Simulation summary

We ran SevenNet-l3i5 (machine-learned potential) on TiMnSb (P4/nmm) and found that its lowest ω<sub>opt</sub>(Γ) (< 0 if imaginary) is 92.94 cm⁻¹.

When Ir8Si (I4/mmm) is calculated with DFT-PBEsol, the lowest ω<sub>opt</sub>(Γ) (< 0 if imaginary) is 85.60 cm⁻¹.